Calculated properties

When the recoil ejection of SiH3 from the surface of Si(100)-(2×1), with one H on each dimer atom, then modified (added HCl: 5.1 per nm²) (kick along the outward normal to the group SiH3 as a whole, which has 1 Si-Si bond to the surface and whose Si lies 2.39 Å below the highest atom, 1.18 nm² cell at 0 K, one trajectory after a recoil of 4.047 eV) is calculated with r2SCAN molecular dynamics, the greatest force pulling the SiH3 back is 2.28 eV/Å, the rise of the SiH3 at the greatest force is 0.77 Å, the angle of its flight from the normal (as the SiH3 comes clear) is 24 degrees, the kinetic energy of its lateral motion (as the SiH3 comes clear) is 0.05 eV, the kinetic energy of its rotation and vibration (as the SiH3 comes clear) is 0.06 eV and the kinetic energy of the slab (as the SiH3 comes clear) is 0.51 eV.